DFT results

crystal, symmetry, case, functional, computed smallest direct gap [eV]
rhombohedral MgAl2TiO6, No. 146, -3.6% uniaxial strain along [0001], evGW0@PBEsol, 6.408